[r2SCAN] cation-codoped polar orthorhombic Hf0.5Zr0.5O2 containing Sc (6.25% of cation sites) and Ta (6.25% of cation sites), all stresses relaxed to zero, one SQS model Hf14Zr14Sc2Ta2O64, homogeneous (not domain-wall) switching with polar and spacer layers swapped (remark: not checked against measurements; another path to the same state is lower): transition-state energy for polarization switching, relative to the initial polar state = 60.6 meV per formula unit
[HSE06 on r2SCAN+rVV10 geometries] polar orthorhombic (Pca21) ZrO2 with Sc on 3.12% of the cation sites and F on 1.56% of the anion sites, stress-free, one quasi-random Zr31ScO63F cell, uniform polarization reversal through the tetragonal structure (remark: not checked against measurements): transition-state energy for polarization switching, relative to the initial polar state = 43.4 meV per formula unit